DFT results

At the HSE06 (relaxed in HSE06) level, H interstitial in amorphous In-Ga-Sn-O (In:Ga:Sn = 1:1:1) (remark: a learned potential made the glass; not checked against measurements; leaves out levels buried in the valence band; some of its traps are shallow in r2SCAN, and may ionise in a larger cell) shows a standard deviation over sites of the occupied Kohn-Sham defect level, charge -1, hydroxyl beside two trapped electrons of 0.40 eV.

According to HISS, an O vacancy in amorphous In-Ga-Sn-Zn oxide (In:Ga:Sn:Zn = 2:1:1:2) (remark: a learned potential made the glass; leaves out levels buried in the valence band; some of its traps are shallow in r2SCAN, and may ionise in a larger cell) has a SD over sites of the filled KS defect level, q = 0 of 0.39 eV.

At the HSE06 (relaxed in HSE06) level, H interstitial in amorphous In-Ge-O (In:Ge = 5:1) (remark: a learned potential made the glass; not checked against measurements; leaves out levels buried in the valence band; some of its traps are shallow in r2SCAN, and may ionise in a larger cell) shows a standard deviation over sites of the occupied Kohn-Sham defect level, charge -1, hydroxyl beside two trapped electrons of 0.25 eV.

At the HSE06 hybrid DFT level, oxygen vacancy (V_O) in amorphous indium tin oxide with In:Sn = 1:1 (remark: a learned potential made the glass; probably too shallow; leaves out levels buried in the valence band; some of its traps are shallow in r2SCAN, and may ionise in a larger cell) shows a SD over sites of the filled KS defect level, q = 0 of 0.30 eV.